First-principles data

compound, space group, theory, result
C11H12N2O, P21, r2SCAN+rVV10 shifted to the HSE06 gap, long-wavelength limit of the optical refractive index n∞ 1.75; high-frequency dielectric constant ε∞ 3.05; n(589 nm) 1.79; double refraction at long wavelengths 0.251; birefringence at 589 nm 0.279; Vd 26
Hg2ReBr8, C2/m, HSE06, computed E_gap 2.1 eV
MnCo2CuN, P4/mmm, r²SCAN, wavelength of the dip in R(λ) 500 nm; R at the reflectance dip 44 %
KLi2(OH)3, P21/m, r2SCAN+rVV10, ⟨q_Bader⟩(K) 0.85 e; ⟨q_Bader⟩(Li) 0.89 e; ⟨q_Bader⟩(O) -1.43 e; ⟨q_Bader⟩(H) 0.56 e